Crystal & Space group & System & Method & Theoretical band gap [eV] & observed \\
\hline
Hf$_{4}$TiSe$_{10}$ & C2/m & nanosheet, 1L nanosheet & DFT (LDA) & 0.15 & - \\
HgZnSSe & P3m1 & (11$\bar{2}$0)-oriented surface, film 4.0 angstroms in thickness & hybrid DFT (HSE06) & 2.94 & - \\
baddeleyite-type hafnium(IV) oxide & - & (001)-oriented surface, film 7.9 angstroms in thickness & HSE06@PBE & 6.07 & bulk HfO2 (monoclinic, P21/c): band gap 5.8 eV \\
Hf$_{2}$TiS$_{6}$ & C2/m & nanosheet, 1L nanosheet & hybrid DFT (HSE06) & 1.48 & - \\